Computed values

Bi2InKFr2 (space group #72) was studied in r2SCAN+rVV10, where its volume equals 45.1 Å³ per atom.

Within r2SCAN, Sn4In2Zn2Ba3 (space group #164) is found to have a volume of 32.5 Å³ per atom.